Task: estimate the r2SCAN+U+rVV10 result for FeIrBr<sub>6</sub> (No. 163) (at a temperature of 600 K).
Answer: lattice thermal conductivity 1.3 W/(m K), isotopically pure lattice thermal conductivity 1.3 W/(m K), lattice thermal conductivity in 100 nm grains 1.1 W/(m K), lattice thermal diffusivity 0.84 mm²/s, isochoric heat capacity 1.54 MJ/(m³ K) and heat capacity weighted anharmonic linewidth percent of frequency 3.1

Q: What does DFT (r2SCAN) give for BaGe<sub>6</sub>N<sub>8</sub> (No. 44)?
A: The volume is 13.8 Å³ per atom.

Task: estimate the DFT (r2SCAN) result for LiNbO<sub>2</sub> (No. 160) (at a temperature of 600 K).
Answer: median speed (heat carriers along the best direction) 4.4 km/s and median lifetime (heat carriers along the best direction) 1.8 ps

Task: estimate the r2SCAN and r2SCAN+rVV10 result for Sr<sub>3</sub>AlAs<sub>3</sub> (No. 64).
Answer: static dielectric constant 15.6